Q: What does r²SCAN give for beta-Si3N4 (P63/m)?
A: The calculated band gap is 4.97 eV.
As measured, Si3N4 (amorphous) has a band gap of 5.0 eV (298 K).